First-principles data

Q: What does r2SCAN meta-GGA give for Ca₂Pt₂GaGe₃ in Cm, #8?
A: The plasma frequency is 4.54 eV, the root-mean-square Fermi velocity is 6.55 ×10⁵ m/s, the resistivity–mean free path product (ρλ) is 16.6 ×10⁻¹⁶ Ω m², the minimum plasma frequency is 4.25 eV, the plasma frequency along the direction where it is highest is 4.79 eV and the ρλ product along the best axis is 15.1 ×10⁻¹⁶ Ω m².

Task: estimate the r2SCAN+rVV10 result for Sb₅Se₈ in F4̄3m, #216.
Answer: plasma frequency 1.12 eV, root-mean-square Fermi velocity 1.82 ×10⁵ m/s and resistivity–mean free path product (ρλ) 74.0 ×10⁻¹⁶ Ω m²

Q: What does r2SCAN meta-GGA give for Ca₂Rh₃Si₅ in C2/c, #15?
A: The plasma frequency is 1.98 eV, the root-mean-square Fermi velocity is 2.98 ×10⁵ m/s, the resistivity–mean free path product (ρλ) is 42.6 ×10⁻¹⁶ Ω m², the minimum plasma frequency is 1.74 eV, the plasma frequency along the direction where it is highest is 2.39 eV and the ρλ product along the best axis is 31.7 ×10⁻¹⁶ Ω m².

Q: What does r2SCAN meta-GGA give for Ti₅VGa₆ in Immm, #71?
A: The plasma frequency is 3.22 eV, the root-mean-square Fermi velocity is 3.56 ×10⁵ m/s, the resistivity–mean free path product (ρλ) is 18.2 ×10⁻¹⁶ Ω m², the minimum plasma frequency is 2.64 eV, the plasma frequency along the direction where it is highest is 3.66 eV and the ρλ product along the best axis is 14.3 ×10⁻¹⁶ Ω m².

Task: estimate the r2SCAN+rVV10 result for AgIBr5 in P-1.
Answer: plasma frequency 0.46 eV, root-mean-square Fermi velocity 1.61 ×10⁵ m/s, resistivity–mean free path product (ρλ) 420 ×10⁻¹⁶ Ω m², minimum plasma frequency 0.13 eV, plasma frequency along the direction where it is highest 0.76 eV and ρλ product along the best axis 159 ×10⁻¹⁶ Ω m²

Q: What does r2SCAN meta-GGA give for lithium ruthenate in C2/m, #12?
A: The plasma frequency is 0.29 eV, the root-mean-square Fermi velocity is 1.32 ×10⁵ m/s, the resistivity–mean free path product (ρλ) is 806 ×10⁻¹⁶ Ω m², the minimum plasma frequency is 0.03 eV, the plasma frequency along the direction where it is highest is 0.46 eV and the ρλ product along the best axis is 347 ×10⁻¹⁶ Ω m².

Task: estimate the r2SCAN meta-GGA result for La₂CuZn₃Al₄ in P4̄m2, #115.
Answer: plasma frequency 4.56 eV, root-mean-square Fermi velocity 6.69 ×10⁵ m/s, resistivity–mean free path product (ρλ) 16.4 ×10⁻¹⁶ Ω m², minimum plasma frequency 3.89 eV, plasma frequency along the direction where it is highest 4.86 eV and ρλ product along the best axis 14.5 ×10⁻¹⁶ Ω m²

Task: estimate the r2SCAN meta-GGA result for YNiP in P6₃/mmc, #194.
Answer: plasma frequency 3.66 eV, root-mean-square Fermi velocity 4.21 ×10⁵ m/s, resistivity–mean free path product (ρλ) 16.2 ×10⁻¹⁶ Ω m², minimum plasma frequency 3.12 eV, plasma frequency along the direction where it is highest 3.90 eV and ρλ product along the best axis 15.0 ×10⁻¹⁶ Ω m²

Q: What does r2SCAN meta-GGA give for Zr2Si in P-62m?
A: The plasma frequency is 2.72 eV, the root-mean-square Fermi velocity is 3.26 ×10⁵ m/s, the resistivity–mean free path product (ρλ) is 23.5 ×10⁻¹⁶ Ω m², the minimum plasma frequency is 1.77 eV, the plasma frequency along the direction where it is highest is 3.99 eV and the ρλ product along the best axis is 11.1 ×10⁻¹⁶ Ω m².

Q: What does r2SCAN+rVV10 give for CaPd₂Bi₃ in Pmc2₁, #26?
A: The plasma frequency is 2.97 eV, the root-mean-square Fermi velocity is 4.63 ×10⁵ m/s, the resistivity–mean free path product (ρλ) is 28.2 ×10⁻¹⁶ Ω m², the minimum plasma frequency is 2.49 eV, the plasma frequency along the direction where it is highest is 3.54 eV and the ρλ product along the best axis is 20.9 ×10⁻¹⁶ Ω m².

Task: estimate the r2SCAN meta-GGA result for HfAuZn in P6₃/mmc, #194.
Answer: plasma frequency 4.83 eV, root-mean-square Fermi velocity 6.27 ×10⁵ m/s, resistivity–mean free path product (ρλ) 13.9 ×10⁻¹⁶ Ω m², minimum plasma frequency 4.00 eV, plasma frequency along the direction where it is highest 6.16 eV and ρλ product along the best axis 9.39 ×10⁻¹⁶ Ω m²

Task: estimate the r2SCAN meta-GGA result for U2SbO2 in I4/mmm.
Answer: plasma frequency 1.38 eV, root-mean-square Fermi velocity 1.44 ×10⁵ m/s, resistivity–mean free path product (ρλ) 40.2 ×10⁻¹⁶ Ω m², minimum plasma frequency 0.54 eV, plasma frequency along the direction where it is highest 1.65 eV and ρλ product along the best axis 28.8 ×10⁻¹⁶ Ω m²

Task: estimate the r2SCAN+rVV10 result for Ca₂SnBi₆ in C2/m, #12.
Answer: plasma frequency 3.86 eV, root-mean-square Fermi velocity 6.75 ×10⁵ m/s, resistivity–mean free path product (ρλ) 23.6 ×10⁻¹⁶ Ω m², minimum plasma frequency 3.09 eV, plasma frequency along the direction where it is highest 4.27 eV and ρλ product along the best axis 19.3 ×10⁻¹⁶ Ω m²

Task: estimate the r2SCAN meta-GGA result for VPd₅P in P4/mmm, #123.
Answer: plasma frequency 3.20 eV, root-mean-square Fermi velocity 3.71 ×10⁵ m/s, resistivity–mean free path product (ρλ) 20.6 ×10⁻¹⁶ Ω m², minimum plasma frequency 3.19 eV, plasma frequency along the direction where it is highest 3.23 eV and ρλ product along the best axis 19.4 ×10⁻¹⁶ Ω m²

Task: estimate the r2SCAN meta-GGA result for ordered Sr₂.₅Ca₀.₅Zn₂ in P4/mmm, #123.
Answer: plasma frequency 3.64 eV, root-mean-square Fermi velocity 4.60 ×10⁵ m/s, resistivity–mean free path product (ρλ) 19.5 ×10⁻¹⁶ Ω m², minimum plasma frequency 3.07 eV, plasma frequency along the direction where it is highest 3.90 eV and ρλ product along the best axis 16.8 ×10⁻¹⁶ Ω m²

Task: estimate the r2SCAN meta-GGA result for Ni₁₄GaSi in P4/mmm, #123.
Answer: plasma frequency 4.24 eV, root-mean-square Fermi velocity 2.47 ×10⁵ m/s, resistivity–mean free path product (ρλ) 9.97 ×10⁻¹⁶ Ω m², minimum plasma frequency 3.88 eV, plasma frequency along the direction where it is highest 4.41 eV and ρλ product along the best axis 9.34 ×10⁻¹⁶ Ω m²

Task: estimate the r2SCAN meta-GGA result for ZrAg₄ in I4/m, #87.
Answer: plasma frequency 3.32 eV, root-mean-square Fermi velocity 4.46 ×10⁵ m/s, resistivity–mean free path product (ρλ) 23.1 ×10⁻¹⁶ Ω m², minimum plasma frequency 2.80 eV, plasma frequency along the direction where it is highest 4.17 eV and ρλ product along the best axis 14.8 ×10⁻¹⁶ Ω m²

Task: estimate the r2SCAN+rVV10 result for Ti₂Te₃ in R3̄c, #167.
Answer: plasma frequency 0.87 eV, root-mean-square Fermi velocity 1.49 ×10⁵ m/s, resistivity–mean free path product (ρλ) 104 ×10⁻¹⁶ Ω m², minimum plasma frequency 0.76 eV, plasma frequency along the direction where it is highest 1.06 eV and ρλ product along the best axis 71.9 ×10⁻¹⁶ Ω m²

Task: estimate the r2SCAN meta-GGA result for Nb₂Pd₉Ga in P4/mmm, #123.
Answer: plasma frequency 2.85 eV, root-mean-square Fermi velocity 2.43 ×10⁵ m/s, resistivity–mean free path product (ρλ) 17.3 ×10⁻¹⁶ Ω m², minimum plasma frequency 2.43 eV, plasma frequency along the direction where it is highest 3.04 eV and ρλ product along the best axis 15.0 ×10⁻¹⁶ Ω m²

Q: What does r2SCAN meta-GGA give for SrPd₅Sb₂ in Immm, #71?
A: The plasma frequency is 3.52 eV, the root-mean-square Fermi velocity is 4.20 ×10⁵ m/s, the resistivity–mean free path product (ρλ) is 18.2 ×10⁻¹⁶ Ω m², the minimum plasma frequency is 3.25 eV, the plasma frequency along the direction where it is highest is 3.84 eV and the ρλ product along the best axis is 15.0 ×10⁻¹⁶ Ω m².

Q: What does r2SCAN+rVV10 give for IrIn₃F in Cmmm, #65?
A: The plasma frequency is 4.63 eV, the root-mean-square Fermi velocity is 8.65 ×10⁵ m/s, the resistivity–mean free path product (ρλ) is 21.3 ×10⁻¹⁶ Ω m², the minimum plasma frequency is 4.49 eV, the plasma frequency along the direction where it is highest is 4.82 eV and the ρλ product along the best axis is 19.9 ×10⁻¹⁶ Ω m².

Task: estimate the r2SCAN meta-GGA result for La₂YSi₂ in P4/mbm, #127.
Answer: plasma frequency 1.48 eV, root-mean-square Fermi velocity 2.98 ×10⁵ m/s, resistivity–mean free path product (ρλ) 74.2 ×10⁻¹⁶ Ω m², minimum plasma frequency 1.39 eV, plasma frequency along the direction where it is highest 1.64 eV and ρλ product along the best axis 63.8 ×10⁻¹⁶ Ω m²

Task: estimate the r2SCAN+rVV10 result for TiVSe₄ in C2/m, #12.
Answer: plasma frequency 2.04 eV, root-mean-square Fermi velocity 3.63 ×10⁵ m/s, resistivity–mean free path product (ρλ) 48.5 ×10⁻¹⁶ Ω m², minimum plasma frequency 0.92 eV, plasma frequency along the direction where it is highest 2.45 eV and ρλ product along the best axis 33.9 ×10⁻¹⁶ Ω m²

Task: estimate the r2SCAN meta-GGA result for MnCo5 in P4/mmm.
Answer: plasma frequency 6.14 eV, root-mean-square Fermi velocity 4.14 ×10⁵ m/s, resistivity–mean free path product (ρλ) 7.69 ×10⁻¹⁶ Ω m², minimum plasma frequency 6.11 eV, plasma frequency along the direction where it is highest 6.20 eV and ρλ product along the best axis 6.93 ×10⁻¹⁶ Ω m²

Task: estimate the r2SCAN meta-GGA result for FeZnGe in Pmmm, #47.
Answer: plasma frequency 2.01 eV, root-mean-square Fermi velocity 2.48 ×10⁵ m/s, resistivity–mean free path product (ρλ) 37.5 ×10⁻¹⁶ Ω m², minimum plasma frequency 1.17 eV, plasma frequency along the direction where it is highest 2.37 eV and ρλ product along the best axis 27.0 ×10⁻¹⁶ Ω m²

Task: estimate the r2SCAN meta-GGA result for FeRh6Ir in P4/mmm.
Answer: plasma frequency 4.93 eV, root-mean-square Fermi velocity 4.05 ×10⁵ m/s, resistivity–mean free path product (ρλ) 9.04 ×10⁻¹⁶ Ω m², minimum plasma frequency 4.66 eV, plasma frequency along the direction where it is highest 5.07 eV and ρλ product along the best axis 8.90 ×10⁻¹⁶ Ω m²

Q: What does r2SCAN meta-GGA give for ErCoSi₂ in Cmcm, #63?
A: The plasma frequency is 4.78 eV, the root-mean-square Fermi velocity is 5.68 ×10⁵ m/s, the resistivity–mean free path product (ρλ) is 12.6 ×10⁻¹⁶ Ω m², the minimum plasma frequency is 2.76 eV, the plasma frequency along the direction where it is highest is 5.91 eV and the ρλ product along the best axis is 8.43 ×10⁻¹⁶ Ω m².

Task: estimate the r2SCAN meta-GGA result for Y3NbCo8 in R3m.
Answer: plasma frequency 2.54 eV, root-mean-square Fermi velocity 2.07 ×10⁵ m/s, resistivity–mean free path product (ρλ) 18.0 ×10⁻¹⁶ Ω m², minimum plasma frequency 2.23 eV, plasma frequency along the direction where it is highest 2.68 eV and ρλ product along the best axis 16.5 ×10⁻¹⁶ Ω m²

Task: estimate the r2SCAN meta-GGA result for Ni₄RhZn₅ in P4/mmm, #123.
Answer: plasma frequency 4.88 eV, root-mean-square Fermi velocity 5.47 ×10⁵ m/s, resistivity–mean free path product (ρλ) 12.2 ×10⁻¹⁶ Ω m², minimum plasma frequency 4.21 eV, plasma frequency along the direction where it is highest 5.18 eV and ρλ product along the best axis 10.1 ×10⁻¹⁶ Ω m²

Q: What does r2SCAN meta-GGA give for Hf₂PdPt₃ in Pmc2₁, #26?
A: The plasma frequency is 2.01 eV, the root-mean-square Fermi velocity is 2.86 ×10⁵ m/s, the resistivity–mean free path product (ρλ) is 42.4 ×10⁻¹⁶ Ω m², the minimum plasma frequency is 1.92 eV, the plasma frequency along the direction where it is highest is 2.12 eV and the ρλ product along the best axis is 39.0 ×10⁻¹⁶ Ω m².

Task: estimate the r2SCAN meta-GGA result for FeSi-type AuBe.
Answer: plasma frequency 5.27 eV, root-mean-square Fermi velocity 6.98 ×10⁵ m/s and resistivity–mean free path product (ρλ) 13.6 ×10⁻¹⁶ Ω m²

Task: estimate the r2SCAN meta-GGA result for AcAgHg in P6̄m2, #187.
Answer: plasma frequency 4.64 eV, root-mean-square Fermi velocity 6.48 ×10⁵ m/s, resistivity–mean free path product (ρλ) 16.2 ×10⁻¹⁶ Ω m², minimum plasma frequency 3.68 eV, plasma frequency along the direction where it is highest 5.06 eV and ρλ product along the best axis 14.2 ×10⁻¹⁶ Ω m²